Formula; Space group; System; Method; Remark; Result
Mg4Se3Te; P3m1; -; SevenNet-0+D3(BJ) (machine-learned potential); without LO-TO splitting; ω_max(Γ) 307 1/cm
GeN4Si2; #6; -; LDA; doubtful; me* 0.58 m₀
Ca2O6SnTi; #123; -; LDA; -; directionally averaged hole effective mass (harmonic mean) 1.401 m₀
Al2O6PbZr; #155; -; PBEsol; -; calculated lowest direct bandgap 2.786 eV
MoNi6O16Sr4; #42; -; PBE+U; -; net spin moment 0.00 μB per atom
ordered CdSe0.5Te0.5; #156; at 2 GPa; HSE06@PBE; -; calculated lowest direct bandgap 1.060 eV
Pd2Sb2Y; #129; -; r2SCAN; -; volume 22.1 Å³/atom
half-Heusler ScNiSb; F-43m; -; LDA; -; calculated lowest direct bandgap 1.367 eV